r²SCAN gives Pt2CdZn intermetallic (space group P4/mmm) an enthalpy of formation of -0.53 eV/atom.
r²SCAN predicts that the magnesium hafnium boride MgHfB4 (space group P6/mmm) has an enthalpy of formation of -0.60 eV/atom.